Calculations on SbSeCl in P6<sub>3</sub>mc, No. 186 with BEEF-vdW yield a calculated largest gap near E<sub>F</sub> of 1.157 eV and a calculated electronic gap between occupied and empty levels of 1.157 eV. With r2SCAN, we obtain for a neutral Se-on-As antisite in Tl3AsSe3 in R3m (28-atom cell) an average displacement of first-nearest-neighbor atoms away from the defect site of 0.131 angstrom and a maximum host-atom displacement of 0.149 angstrom. With HSE06, we obtain for the (010) face of Co<sub>2</sub>V<sub>2</sub>O<sub>7</sub> (cobalt(II) pyrovanadate) in C2/m, No. 12 (thickness t = 8.5 Å) a conduction band minimum below the vacuum level of 3.8 eV. Calculations on a neutral V<sub>C</sub> center in MgY<sub>3</sub>C in Pm-3m, No. 221 (simulation box of 40 atoms) with HSE06 yield a density of electronic states g(E) within roughly 0.4 eV on either side of the Fermi level of 0.745 states/eV per atom. With PBEsol, we obtain for TaMo<sub>5</sub>Ir<sub>6</sub> in Pmm2, No. 25 a ΔE<sub>f</sub> of -0.4 eV per atom. Calculations on the (10-10) surface of Ta2C in P-31m (12.4 Å film) with r2SCAN+SOC yield a calculated E<sub>gap</sub> of 0.0 eV. In the lab, bulk Ta2C (hexagonal L'3 type, P63/mmc) shows a band gap of 0 eV (a metal, no gap). With r2SCAN+rVV10, we obtain for Co<sub>4</sub>CuAl<sub>5</sub> in P4/mmm, No. 123 a density of electronic states g(E) within roughly 0.2 eV on either side of the Fermi level of 0.365 states/eV per atom. Calculations on Mn<sub>2</sub>Au<sub>4</sub>Pd<sub>3</sub> in C2/m, No. 12 with HSE03 (remark: not the ground state) yield a calculated E<sub>gap</sub> of 0.0 eV. Calculations on the (11-20) surface of Cs2NaMnH6 in P-3m1 (12.4 Å film) with MS0 yield a valence band maximum below the vacuum level of 2.3 eV. Calculations on Ba<sub>8</sub>ZnGa<sub>2</sub> in C2/m, No. 12 with PBEsol yield a bulk modulus B<sub>0</sub> of 15 GPa. Calculations on a (110) film of Ti<sub>4</sub>MnIr (thickness t ≈ 8 Å) with PBEsol yield a net magnetic moment μ of 0.0 Bohr magnetons per atom. With HSE06, we obtain for the (100) face of AgCd<sub>2</sub>GaO<sub>4</sub> in I-42m, No. 121 (thickness t = 7.7 Å) (remark: doubtful: it includes the strain energy of another functional's geometry) a surface energy γ of 1.1 J/m².